Computed values

Calculations on TiGa2Al (I-4m2) with r2SCAN yield a phonon-induced electrical resistivity parallel to the basal plane at 300 K of 10.45 μΩ cm, a phonon resistivity ρ_ph parallel to c at T = 300 K of 12.19 μΩ cm, a dimensionless electron–phonon coupling λ_el-ph of 0.209 and an electron mean free path at 300 K of 13.64 nm.
With r2SCAN, we obtain for SrIr2Ge2 (I4/mmm) a phonon-induced electrical resistivity parallel to the basal plane at 300 K of 24.65 μΩ cm, a phonon resistivity ρ_ph parallel to c at T = 300 K of 11.57 μΩ cm, a dimensionless electron–phonon coupling λ_el-ph of 0.235 and an electron mean free path at 300 K of 12.98 nm.
With r2SCAN, we obtain for Pt4GaGe (P4/mmm) a phonon-induced electrical resistivity parallel to the basal plane at 300 K of 3.496 μΩ cm, a phonon resistivity ρ_ph parallel to c at T = 300 K of 3.501 μΩ cm, a dimensionless electron–phonon coupling λ_el-ph of 0.107 and an electron mean free path at 300 K of 53.66 nm.
With r2SCAN, we obtain for SrPt3Cu2 (P6/mmm) a phonon-induced electrical resistivity parallel to the basal plane at 300 K of 22.39 μΩ cm, a phonon resistivity ρ_ph parallel to c at T = 300 K of 16.22 μΩ cm, a dimensionless electron–phonon coupling λ_el-ph of 0.250 and an electron mean free path at 300 K of 11.05 nm.
Calculations on Ga2NAs (P3m1) (biaxially strained by +1% in the (0001) plane, cell otherwise fixed) with PBEsol yield a phonon-induced electrical resistivity parallel to the basal plane at 300 K of 37.90 μΩ cm, a phonon resistivity ρ_ph parallel to c at T = 300 K of 70.31 μΩ cm, a dimensionless electron–phonon coupling λ_el-ph of 0.271 and an electron mean free path at 300 K of 11.49 nm.
With r2SCAN, we obtain for Hf2GaZn3 (R-3m) a phonon-induced electrical resistivity parallel to the basal plane at 300 K of 27.65 μΩ cm, a phonon resistivity ρ_ph parallel to c at T = 300 K of 26.65 μΩ cm, a dimensionless electron–phonon coupling λ_el-ph of 0.357 and an electron mean free path at 300 K of 4.873 nm.
Calculations on Cd2ScGe (P4/mmm) with PBEsol (remark: doubtful) yield a phonon-induced electrical resistivity parallel to the basal plane at 300 K of 10.64 μΩ cm, a phonon resistivity ρ_ph parallel to c at T = 300 K of 14.48 μΩ cm, a dimensionless electron–phonon coupling λ_el-ph of 0.308 and an electron mean free path at 300 K of 11.90 nm.
Calculations on LaLiAuAg (R3m) with r2SCAN yield a phonon-induced electrical resistivity parallel to the basal plane at 300 K of 106.1 μΩ cm, a phonon resistivity ρ_ph parallel to c at T = 300 K of 171.9 μΩ cm, a dimensionless electron–phonon coupling λ_el-ph of 0.997 and an electron mean free path at 300 K of 1.785 nm.
Calculations on BaLaZn2Ga2 (P-3m1) with r2SCAN yield a phonon-induced electrical resistivity parallel to the basal plane at 300 K of 37.62 μΩ cm, a phonon resistivity ρ_ph parallel to c at T = 300 K of 114.0 μΩ cm, a dimensionless electron–phonon coupling λ_el-ph of 0.341 and an electron mean free path at 300 K of 7.490 nm.
Calculations on VTa3 (P4/mmm) with PBEsol yield a phonon-induced electrical resistivity parallel to the basal plane at 300 K of 17.67 μΩ cm, a phonon resistivity ρ_ph parallel to c at T = 300 K of 17.55 μΩ cm, a dimensionless electron–phonon coupling λ_el-ph of 1.102 and an electron mean free path at 300 K of 2.610 nm.
Calculations on Ir3Ru (P4/mmm) with PBEsol yield a phonon-induced electrical resistivity parallel to the basal plane at 300 K of 5.573 μΩ cm, a phonon resistivity ρ_ph parallel to c at T = 300 K of 6.188 μΩ cm, a dimensionless electron–phonon coupling λ_el-ph of 0.447 and an electron mean free path at 300 K of 7.662 nm.
With r2SCAN, we obtain for CoNiSn2 (P-3m1) a phonon-induced electrical resistivity parallel to the basal plane at 300 K of 7.629 μΩ cm, a phonon resistivity ρ_ph parallel to c at T = 300 K of 18.23 μΩ cm, a dimensionless electron–phonon coupling λ_el-ph of 0.297 and an electron mean free path at 300 K of 9.678 nm.
Calculations on Ti3BC3 (P4/mmm) (constrained to the Sc3BC3 lattice) with PBEsol yield a phonon-induced electrical resistivity parallel to the basal plane at 300 K of 44.62 μΩ cm, a phonon resistivity ρ_ph parallel to c at T = 300 K of 140.4 μΩ cm, a dimensionless electron–phonon coupling λ_el-ph of 0.503 and an electron mean free path at 300 K of 5.129 nm.
Calculations on TiIr2Au (P4/mmm) (constrained to the TiIr2Cu lattice) with PBEsol yield a phonon-induced electrical resistivity parallel to the basal plane at 300 K of 11.09 μΩ cm, a phonon resistivity ρ_ph parallel to c at T = 300 K of 14.06 μΩ cm, a dimensionless electron–phonon coupling λ_el-ph of 0.249 and an electron mean free path at 300 K of 9.423 nm.
With r2SCAN, we obtain for TiTa3C2P2 (P3m1) a phonon-induced electrical resistivity parallel to the basal plane at 300 K of 16.62 μΩ cm, a phonon resistivity ρ_ph parallel to c at T = 300 K of 15.47 μΩ cm, a dimensionless electron–phonon coupling λ_el-ph of 0.303 and an electron mean free path at 300 K of 10.42 nm.
With r2SCAN, we obtain for Ta3MoN4 (P-6m2) a phonon-induced electrical resistivity parallel to the basal plane at 300 K of 31.96 μΩ cm, a phonon resistivity ρ_ph parallel to c at T = 300 K of 34.17 μΩ cm, a dimensionless electron–phonon coupling λ_el-ph of 0.632 and an electron mean free path at 300 K of 5.304 nm.
With PBEsol, we obtain for V2PdCu (P4/mmm) (constrained to the V2NiCu lattice) a phonon-induced electrical resistivity parallel to the basal plane at 300 K of 14.81 μΩ cm, a phonon resistivity ρ_ph parallel to c at T = 300 K of 27.47 μΩ cm, a dimensionless electron–phonon coupling λ_el-ph of 0.572 and an electron mean free path at 300 K of 3.981 nm.
Calculations on AuAgSn (P4/nmm) with r2SCAN yield a phonon-induced electrical resistivity parallel to the basal plane at 300 K of 10.62 μΩ cm, a phonon resistivity ρ_ph parallel to c at T = 300 K of 13.44 μΩ cm, a dimensionless electron–phonon coupling λ_el-ph of 0.557 and an electron mean free path at 300 K of 9.287 nm.
With r2SCAN, we obtain for MgZr4Ag (P4/mmm) a phonon-induced electrical resistivity parallel to the basal plane at 300 K of 56.75 μΩ cm, a phonon resistivity ρ_ph parallel to c at T = 300 K of 48.40 μΩ cm and an electron mean free path at 300 K of 4.192 nm.
Calculations on Ti3VC2Sn2 (P3m1) with r2SCAN yield a phonon-induced electrical resistivity parallel to the basal plane at 300 K of 17.13 μΩ cm, a phonon resistivity ρ_ph parallel to c at T = 300 K of 73.17 μΩ cm, a dimensionless electron–phonon coupling λ_el-ph of 0.375 and an electron mean free path at 300 K of 6.429 nm.
With r2SCAN, we obtain for D022 NbAl3 (I4/mmm) (remark: doubtful) a phonon-induced electrical resistivity parallel to the basal plane at 300 K of 25.70 μΩ cm, a phonon resistivity ρ_ph parallel to c at T = 300 K of 21.21 μΩ cm, a dimensionless electron–phonon coupling λ_el-ph of 0.081 and an electron mean free path at 300 K of 45.08 nm.
With r2SCAN, we obtain for LaCuAl (P-62m) a phonon-induced electrical resistivity parallel to the basal plane at 300 K of 144.5 μΩ cm, a phonon resistivity ρ_ph parallel to c at T = 300 K of 75.00 μΩ cm, a dimensionless electron–phonon coupling λ_el-ph of 0.724 and an electron mean free path at 300 K of 3.402 nm.
Calculations on IrCu (R-3m) with PBEsol (remark: doubtful) yield a phonon-induced electrical resistivity parallel to the basal plane at 300 K of 11.35 μΩ cm, a phonon resistivity ρ_ph parallel to c at T = 300 K of 12.44 μΩ cm, a dimensionless electron–phonon coupling λ_el-ph of 0.442 and an electron mean free path at 300 K of 5.079 nm.
Calculations on CaAuZn2Ge (I4mm) with r2SCAN yield a phonon-induced electrical resistivity parallel to the basal plane at 300 K of 17.20 μΩ cm, a phonon resistivity ρ_ph parallel to c at T = 300 K of 8.632 μΩ cm, a dimensionless electron–phonon coupling λ_el-ph of 0.368 and an electron mean free path at 300 K of 11.42 nm.
Calculations on VNb4N5 (P-6m2) with PBEsol (remark: doubtful) yield a phonon-induced electrical resistivity parallel to the basal plane at 300 K of 26.60 μΩ cm, a phonon resistivity ρ_ph parallel to c at T = 300 K of 57.46 μΩ cm, a dimensionless electron–phonon coupling λ_el-ph of 0.106 and an electron mean free path at 300 K of 18.04 nm.
With r2SCAN, we obtain for NbPdAl (I4mm) (on the lattice of NbPdGa) a phonon-induced electrical resistivity parallel to the basal plane at 300 K of 11.86 μΩ cm, a phonon resistivity ρ_ph parallel to c at T = 300 K of 14.28 μΩ cm, a dimensionless electron–phonon coupling λ_el-ph of 0.204 and an electron mean free path at 300 K of 15.64 nm.
Calculations on ZrZn2 (P-62m) with PBEsol (remark: doubtful) yield a phonon-induced electrical resistivity parallel to the basal plane at 300 K of 95.12 μΩ cm, a phonon resistivity ρ_ph parallel to c at T = 300 K of 61.21 μΩ cm, a dimensionless electron–phonon coupling λ_el-ph of 0.237 and an electron mean free path at 300 K of 6.292 nm.
Calculations on ScAuSn (P63mc) with PBEsol (remark: doubtful) yield a phonon-induced electrical resistivity parallel to the basal plane at 300 K of 36.23 μΩ cm, a phonon resistivity ρ_ph parallel to c at T = 300 K of 93.00 μΩ cm, a dimensionless electron–phonon coupling λ_el-ph of 0.111 and an electron mean free path at 300 K of 22.79 nm.
Calculations on BaMg6Al2 (P4/mmm) with r2SCAN yield a phonon-induced electrical resistivity parallel to the basal plane at 300 K of 12.93 μΩ cm, a phonon resistivity ρ_ph parallel to c at T = 300 K of 12.97 μΩ cm, a dimensionless electron–phonon coupling λ_el-ph of 0.288 and an electron mean free path at 300 K of 14.30 nm.
With r2SCAN, we obtain for BaPtCu (P-6m2) a phonon-induced electrical resistivity parallel to the basal plane at 300 K of 9.164 μΩ cm, a phonon resistivity ρ_ph parallel to c at T = 300 K of 32.87 μΩ cm, a dimensionless electron–phonon coupling λ_el-ph of 0.161 and an electron mean free path at 300 K of 16.82 nm.
With PBEsol, we obtain for beta-strontium disilicide (I41/amd) a phonon-induced electrical resistivity parallel to the basal plane at 300 K of 24.49 μΩ cm, a phonon resistivity ρ_ph parallel to c at T = 300 K of 46.50 μΩ cm, a dimensionless electron–phonon coupling λ_el-ph of 0.361 and an electron mean free path at 300 K of 8.724 nm.
Calculations on TaZrN2 (P-62m) with r2SCAN yield a phonon-induced electrical resistivity parallel to the basal plane at 300 K of 25.73 μΩ cm, a phonon resistivity ρ_ph parallel to c at T = 300 K of 52.50 μΩ cm, a dimensionless electron–phonon coupling λ_el-ph of 0.529 and an electron mean free path at 300 K of 3.868 nm.